First-principles data

trigonal Zr3C2Cl2 (P-3m1)
functional: GGA-PBEsol
bulk modulus B0: 38 GPa

orthorhombic Cu3TaPo4 (Fmm2)
functional: r2SCAN meta-GGA
shear modulus μ: 19 GPa
Young's modulus: 47 GPa